Simulation summary

1. Ni3YGe2 (space group No. 191): r2SCAN theoretical density 7.71 g/cm³, atomisation energy per atom 4.84 eV per atom, electronic DOS g(EF) 0.69 per eV per atom
2. TiTa2Te6 (space group P-31m): r2SCAN+rVV10 theoretical density 7.94 g/cm³, E_compound − E_competing phases 26 meV atom⁻¹, atomisation energy per atom 4.60 eV per atom, electronic DOS g(EF) 0.61 per eV per atom
3. tetragonal perovskite potassium cadmium fluoride: r2SCAN theoretical density 4.26 g/cm³, E_compound − E_competing phases 6 meV atom⁻¹, atomisation energy per atom 3.61 eV per atom
4. NaIrS2 (space group R-3m): r2SCAN theoretical density 6.53 g/cm³, E_compound − E_competing phases 16 meV atom⁻¹, atomisation energy per atom 4.38 eV per atom
5. As2SeS2 (space group No. 33): r2SCAN+D4 theoretical density 3.78 g/cm³
6. LaBa4SbTe4 (space group No. 139): r2SCAN+rVV10 theoretical density 5.32 g/cm³, E_compound − E_competing phases 51 meV atom⁻¹, atomisation energy per atom 4.54 eV per atom
7. SnSc4N3 (space group No. 156): r2SCAN theoretical density 5.02 g/cm³, E_compound − E_competing phases 22 meV atom⁻¹, atomisation energy per atom 6.00 eV per atom, electronic DOS g(EF) 0.21 per eV per atom
8. NiMgSi (space group No. 62): r2SCAN theoretical density 4.37 g/cm³, E_compound − E_competing phases -34 meV atom⁻¹, atomisation energy per atom 4.11 eV per atom, electronic DOS g(EF) 0.36 per eV per atom
9. Ti3MgON3 (space group No. 123): r2SCAN theoretical density 4.93 g/cm³, E_compound − E_competing phases 57 meV atom⁻¹, atomisation energy per atom 6.26 eV per atom, electronic DOS g(EF) 0.30 per eV per atom
10. ThNaS2 (space group No. 166): r2SCAN+rVV10 theoretical density 5.65 g/cm³, E_compound − E_competing phases 82 meV atom⁻¹, atomisation energy per atom 5.28 eV per atom, electronic DOS g(EF) 0.64 per eV per atom
11. K3Ag3P2 (space group R-3m): r2SCAN theoretical density 3.95 g/cm³, E_compound − E_competing phases -42 meV atom⁻¹, atomisation energy per atom 2.65 eV per atom
12. LiGaGeSe4 (space group I-4): r2SCAN theoretical density 4.34 g/cm³, E_compound − E_competing phases 5 meV atom⁻¹, atomisation energy per atom 3.36 eV per atom
13. NaScTi2O6 (space group Pc): r2SCAN theoretical density 4.13 g/cm³, E_compound − E_competing phases 17 meV atom⁻¹, atomisation energy per atom 6.42 eV per atom
14. AgBa (space group No. 62): r2SCAN theoretical density 5.63 g/cm³, E_compound − E_competing phases -21 meV atom⁻¹, atomisation energy per atom 2.72 eV per atom, electronic DOS g(EF) 0.66 per eV per atom [experimental value: density 5.68 g/cm³ (FeB type, X-ray diffraction)]
15. PdSeF (space group No. 131): r2SCAN+rVV10 theoretical density 5.70 g/cm³, E_compound − E_competing phases 81 meV atom⁻¹, atomisation energy per atom 3.56 eV per atom, electronic DOS g(EF) 0.30 per eV per atom
16. scandium trihydride (space group No. 223): r2SCAN theoretical density 2.89 g/cm³, E_compound − E_competing phases 104 meV atom⁻¹, atomisation energy per atom 3.26 eV per atom
17. thallium bismuth sulfide (space group No. 227): r2SCAN+rVV10 theoretical density 7.49 g/cm³, E_compound − E_competing phases 17 meV atom⁻¹, atomisation energy per atom 3.25 eV per atom
18. ordered Rb0.5Li0.5Br (space group No. 36): r2SCAN theoretical density 3.30 g/cm³, E_compound − E_competing phases -2 meV atom⁻¹, atomisation energy per atom 3.12 eV per atom
19. LaReN3 (space group Pm-3m): r2SCAN+rVV10 theoretical density 10.01 g/cm³, E_compound − E_competing phases -110 meV atom⁻¹, atomisation energy per atom 6.34 eV per atom, electronic DOS g(EF) 0.20 per eV per atom
20. barium azide (space group No. 176): PBEsol theoretical density 2.19 g/cm³, electronic DOS g(EF) 0.90 per eV per atom [experimental value: BaN6 (P21/m): density 3.22 g/cm³]
21. lithium fluoride (space group No. 136): r2SCAN+rVV10 theoretical density 2.12 g/cm³, E_compound − E_competing phases 57 meV atom⁻¹, atomisation energy per atom 4.40 eV per atom [experimental value: LiF (Fm-3m): cohesive energy 850 kJ/mol, or 4.4 eV per atom; LiF (cubic, Fm-3m): density 2.635 g/cm³ (293 K)]
22. MgCo2B2 (space group Fddd): r2SCAN theoretical density 5.06 g/cm³, E_compound − E_competing phases 73 meV atom⁻¹, atomisation energy per atom 4.85 eV per atom, electronic DOS g(EF) 0.08 per eV per atom
23. Cu3Y6I25 (space group No. 8): r2SCAN+rVV10 theoretical density 4.53 g/cm³, E_compound − E_competing phases 59 meV atom⁻¹, atomisation energy per atom 3.33 eV per atom
24. IrRbS2 (space group No. 166): r2SCAN theoretical density 6.73 g/cm³, E_compound − E_competing phases -26 meV atom⁻¹, atomisation energy per atom 4.28 eV per atom
25. NbZrSb (space group No. 139): r2SCAN theoretical density 7.99 g/cm³, E_compound − E_competing phases -28 meV atom⁻¹, atomisation energy per atom 5.52 eV per atom, electronic DOS g(EF) 0.58 per eV per atom
26. K2(NH3)H2 (space group Cm): optB86b-vdW theoretical density 1.32 g/cm³, E_compound − E_competing phases 31 meV atom⁻¹
27. strontium boroarsenate (space group No. 152): r2SCAN theoretical density 4.21 g/cm³, E_compound − E_competing phases -10 meV atom⁻¹, atomisation energy per atom 5.53 eV per atom
28. ordered K0.25Na0.75S (space group No. 187): r2SCAN theoretical density 1.99 g/cm³, E_compound − E_competing phases 23 meV atom⁻¹, atomisation energy per atom 3.01 eV per atom
29. Tl2SiCl6 (space group No. 225): r2SCAN+rVV10 theoretical density 4.89 g/cm³, E_compound − E_competing phases 33 meV atom⁻¹, atomisation energy per atom 3.27 eV per atom
30. AlCuLi2 (space group No. 216): r2SCAN+rVV10 theoretical density 3.21 g/cm³, E_compound − E_competing phases 14 meV atom⁻¹, atomisation energy per atom 2.93 eV per atom, electronic DOS g(EF) 0.31 per eV per atom
31. stannite InMn2CuSe4: r2SCAN theoretical density 5.08 g/cm³, E_compound − E_competing phases 5 meV atom⁻¹, atomisation energy per atom 3.60 eV per atom
32. Ti2HfN3 (space group No. 164): r2SCAN theoretical density 8.55 g/cm³, atomisation energy per atom 6.91 eV per atom, electronic DOS g(EF) 0.36 per eV per atom